{"formula": "La2ZrS5 (lanthanum zirconium sulfide)", "sg": "Pnma", "xc": "r2SCAN", "NN Zr–S separation [Å]": 2.57, "NN La–S separation [Å]": 2.91}
{"formula": "Te2SO7", "sg": "Pmn21", "xc": "r²SCAN+rVV10", "NN S–O separation [Å]": 1.46, "NN Te–O separation [Å]": 1.93}